First-principles data

We ran r2SCAN on Ti3Nb3Pt2 (R32, no. 155) and found that its lattice constant a is 7.197 angstrom, its c-axis length is 8.838 angstrom, its ρ_calc is 10.21 g/cm^3 and its average nearest-neighbour interatomic distance is 2.617 angstrom.

When Sn4Hg3PbSe2Te6 (Pm, no. 6) is calculated with PBEsol, the volume is 28.6 Å3/atom.

We ran HISS on Gd3SbO3 (C2/m) (at 10 GPa) (remark: not the ground state) and found that its net spin moment is 3.00 μ_B/atom.

We ran vdW-DF-cx on CaHfN2 (P4/nmm, no. 129) and found that its volume is 15.6 Å3/atom.

When eriochalcite (H4CuO2Cl2) is calculated with r2SCAN+D3(BJ), the largest Cl–ligand distance in the first coordination shell is 2.288 angstrom.

When MgCo6GaC2 (Fm-3m, no. 225) (+3% uniaxial strain parallel to [111]) is calculated with PBEsol, the density of electronic states g(E) within roughly 0.2 eV on either side of the Fermi level is 0.742 states/eV per atom, the spin polarisation of the electronic states near the Fermi level is -28.89 %, the largest on-site spin moment is 0.174 μ_B, the strain-induced change in total energy is 7.111 meV/atom and the uniaxial tensile stress (negative in compression) is 7.415 GPa.

We ran r2SCAN on TiRu4NiAl2 (R-3m, no. 166) and found that its density of electronic states g(E) within roughly 0.2 eV on either side of the Fermi level is 0.599 states/eV per atom.

When C30H36Br2N2O4 (P-1, no. 2) (pressurized to 1 GPa) is calculated with vdW-DF2 (remark: doubtful), the hole effective mass (harmonic mean over directions) is 2.299 mₑ.